PBEsol on r2SCAN geometries gives Nb solute in WSi2 in I4/mmm (rich limits from the elemental reference phases or the onset of spontaneous vacancy formation, neglecting secondary compound phases) (remark: the same calculation in r2SCAN missed its lab check; may not be converged with the cell's size; this route is in doubt) an equilibrium activation energy Q for diffusion via W vacancies in the W-rich limit, measured from its lowest-energy site of 10.03 eV and an equilibrium activation energy Q for diffusion via W vacancies in the Si-rich limit, measured from its lowest-energy site of 8.69 eV.
RPBE on r2SCAN geometries gives Cd solute in WC in P-6m2 (rich limits from the elemental reference phases or the onset of spontaneous vacancy formation, neglecting secondary compound phases) (remark: the same calculation in r2SCAN missed its lab check) an equilibrium activation energy Q for diffusion via W vacancies in the W-rich limit, measured from its lowest-energy site of 9.24 eV and an equilibrium activation energy Q for diffusion via W vacancies in the C-rich limit, measured from its lowest-energy site of 8.84 eV.
r2SCAN predicts that dissolved Ca in W2C in P-31m (rich limits set by the pure elements or spontaneous vacancies, ignoring other compounds) (remark: this method missed its lab check) has an equilibrium activation energy Q for diffusion via W vacancies in the W-rich limit, measured from its lowest-energy site of 4.37 eV and an equilibrium activation energy Q for diffusion via W vacancies in the C-rich limit, measured from its lowest-energy site of 4.33 eV.